[r²SCAN+rVV10] single manganese adatom at a close-packed step of Ag(100): d_NN(Ag) at the step foot = 2.70 Å, Bader atomic charge at the step foot = 0.63 e, absolute Hirshfeld spin moment at the foot of the step = 4.83 Bohr magnetons